Computed values

LDA gives SnIn2Mg9 (space group P4/mmm, tetragonal) a density of states within about 0.4 eV of the Fermi energy of 0.378 states/eV per atom.
PBEsol gives Ga replacing Sn (Ga_Sn) in Sn2Zn3Au2 (space group P6_3/mmc, hexagonal) (1 in 12) a density of states within about 0.4 eV of the Fermi energy of 0.317 states/eV per atom.
r²SCAN+rVV10 gives neutral antisite Ti on the Ni sublattice (Ti_Ni) in NiWTi2 (space group Fm-3m, cubic) (32-atom cell) a density of states within about 0.4 eV of the Fermi energy of 0.686 states/eV per atom.
r2SCAN predicts that PdLaSi2 (space group Cmcm, orthorhombic) has a density of states within about 0.4 eV of the Fermi energy of 0.371 states/eV per atom.